[PET-OMat-S (machine-learned potential)] TiTa2NbC4 in P4/mmm, tetragonal: modulus of rigidity (Hill average) = 176.3 GPa, aggregate Young's modulus Y (VRH) = 440.1 GPa, elastic constant C11 = 519.7 GPa, elastic constant C12 = 224.4 GPa, elastic constant C13 = 132.8 GPa, elastic constant C33 = 603.5 GPa
[DFT-HSE06] WO2(110) surface in Fm-3m, cubic, 13.8 Å film (remark: doubtful: it includes the strain energy of another functional's geometry): γ_surf = 0.21 J/m^2